Calculated properties

## HfZrTiTe4Se2 in Cm
optPBE-vdW results
remark: doubtful: it includes the strain energy of another functional's geometry
mixing enthalpy with respect to Cm HfZrTiTe6 and Cm HfZrTiSe6: -2.157 meV atom⁻¹